When cubic Ga7Sn (Fm-3m) is calculated with r²SCAN, the per-atom electron population of the occupied Ga(4s) states is 1.3, the EF-referenced center of mass of the occupied Ga 4s partial DOS is -5.01 eV, the per-atom electron population of the occupied Ga(4p) states is 1.7, the EF-referenced center of mass of the occupied Ga 4p partial DOS is -4.34 eV, the per-atom electron population of the occupied Sn(5s) states is 1.4 and the EF-referenced center of mass of the occupied Sn 5s partial DOS is -6.57 eV.

When orthorhombic Cr2CoRu (Immm) is calculated with r²SCAN, the net spin moment is 0.00 Bohr magnetons per atom.

When orthorhombic Ti4V3Fe5 (Amm2) is calculated with r²SCAN, the dNN(V–Fe) is 2.33 Å, the nearest-neighbour Fe–Fe distance is 2.36 Å, the dNN(Ti–Fe) is 2.80 Å and the dNN(Ti–V) is 2.80 Å.

We ran r²SCAN on VRh2Pt3 (Fddd) and found that its nearest-neighbour Pt–Pt distance is 2.71 Å, its dNN(V–Pt) is 2.71 Å and its dNN(Rh–Pt) is 2.72 Å.

We ran r2SCAN+rVV10 on Sn4Te3S (Pmn21) and found that its energy above the convex hull is 48 meV per atom, its atomisation energy per atom is 3.35 eV/atom, its crystal density is 6.00 g cm⁻³ and its ΔHf (incl. SOC) is -0.283 eV/atom.

When tetragonal Ti2NbRh3 (P4/mmm) is calculated with r²SCAN, the Nb quadrupolar coupling constant CQ (absolute value) is 15.8 MHz and the Nb NQR frequency ν_NQR (highest line) is 2.63 MHz.

When orthorhombic SrY3In2 (Pmc21) is calculated with r²SCAN, the net spin moment is 0.00 Bohr magnetons per atom.

When orthorhombic Ba2VSe3F2 (Pnma) is calculated with r²SCAN, the net spin moment is 0.12 Bohr magnetons per atom.